[r2SCAN+rVV10] vacuum-separated Hf0.5Zr0.5O2 (100) slab containing 8 cation planes and constructed from the tetragonal structure (space group P42/nmc), 2×1 periodicity, adsorbate-free, plane-by-plane Hf/Zr alternation, hkl relative to a 3.6 × 3.6 × 5.2 Å cell (remark: not checked against measurements; it may have no barrier to the lower form; only metastable): mean bond length of O bound to 1 cation (at the face with the higher vacuum level) = 1.75 Å, mean Bader charge of O bound to 1 cation (at the face with the higher vacuum level) = -1.04 e, ⟨M–O⟩ bond length of 2-coordinated O at the higher-vacuum-level termination = 2.06 Å, average Bader charge of 2-fold cation-coordinated oxygen at the higher-vacuum-level surface = -1.31 e, ⟨M–O⟩ bond length of 3-coordinated O at the higher-vacuum-level termination = 2.11 Å, average Bader charge of 3-fold cation-coordinated oxygen at the higher-vacuum-level surface = -1.31 e
[r2SCAN+rVV10] free-standing (001)-oriented anatase TiO2 film (I41/amd, 6 cation layers thick), 2×2 cell, with 1 × (3 O replaced by 2 N) on each face per 57 Å² cell (remark: not checked against measurements): mean d(cation–O) for 1-coordinate O at the surface = 1.70 Å, mean Bader charge on surface oxygen atoms coordinated to 1 cation = -1.04 e, average bond length d_avg of surface O coordinated to 2 metal atoms = 1.87 Å, average q_Bader of surface O bound to 2 cations = -1.09 e, average bond length d_avg of surface O coordinated to 3 metal atoms = 2.00 Å, average q_Bader of surface O bound to 3 cations = -1.22 e